r2SCAN predicts that Ba₈BiRh₇F₄₀ [No. 2] has an enthalpy of formation of -2.88 eV per atom.
r2SCAN gives LiSc₄Pd₃Pt₂₄ [No. 123] (spin-restricted) an enthalpy of formation of -0.62 eV per atom.
r²SCAN+rVV10 predicts that Na₃SbTe₃ [No. 198] has an enthalpy of formation of -0.77 eV per atom.
HSE06 gives VSiO₃ [No. 15] an enthalpy of formation of -2.75 eV per atom.
r2SCAN predicts that SrNiSn₃ [No. 107] has an enthalpy of formation of -0.44 eV per atom.
r2SCAN predicts that LiZrPd6 [P4/mmm] has an enthalpy of formation of -0.57 eV per atom.
r2SCAN gives marcasite-type MnSb₂ an enthalpy of formation of -0.11 eV per atom.
r2SCAN gives Cu₂SnTeSe₂ [No. 44] an enthalpy of formation of -0.27 eV per atom.
r2SCAN gives ZrAu₃ [No. 59] an enthalpy of formation of -0.55 eV per atom.
HSE06 gives CuAlGeSe₄ [No. 82] an enthalpy of formation of -0.60 eV per atom.
r²SCAN+rVV10 predicts that K2TeS3 [Pnma] has an enthalpy of formation of -0.87 eV per atom.
r2SCAN gives Ti15NbN16 [Im-3m] an enthalpy of formation of -1.89 eV per atom.
r2SCAN gives YTh₄ [No. 71] an enthalpy of formation of 0.04 eV per atom.
r²SCAN+rVV10 gives TlIn₉Sn₂ [No. 191] an enthalpy of formation of 0.03 eV per atom.
r²SCAN+rVV10 predicts that InSbS₃ [No. 36] has an enthalpy of formation of -0.49 eV per atom.
Experiment gives CaAl2Si6O16 (phase not stated) a formation enthalpy of -1828 kcal/mol, or -3.171 eV/atom (298 K). r2SCAN predicts that CaAl₂Si₆O₁₆ [No. 1] has an enthalpy of formation of -3.10 eV per atom.